wurtzite gallium(III) nitride (No. 186), Cu incorporated on the Ga sublattice (Cu_Ga), charge +1, spin 3/2, about C3v symmetry, nucleus: Ga with 4 N at 1.94 to 1.96 Å, 6.37 Å from the atom with the most spin, mean of 6 alike by r²SCAN on HSE06 geometries (remark: the isotropic part lacks core polarization; in a test radical the isotropic part was over 25% off the all-electron value) => Fermi contact term for ⁶⁹Ga -3.47 MHz, dipolar hyperfine coupling T(⁶⁹Ga) (A∥ = A_iso + 2T) 0.36 MHz